First-principles data

According to HSE06 on r2SCAN geometries, a Zn atom (bonded to 4 O; 2.73 Å from the defect) at interstitial H (charge -1; as a hydroxyl; nearest metals Ga at 2.4 Å, Zn at 2.5 Å, In at 2.6 Å, Zn at 2.7 Å and Ga at 3.1 Å) in amorphous phase of In-Ga-Zn-O with 2:1:1 cation stoichiometry (remark: such values missed their lab check; a learned potential made the glass; metals trap two of the electrons, and in HSE06 such forms are almost never as stable as charge +1; includes a lasting rearrangement of the glass) has a quadrupole coupling C_Q of ⁶⁷Zn of -11.6 MHz.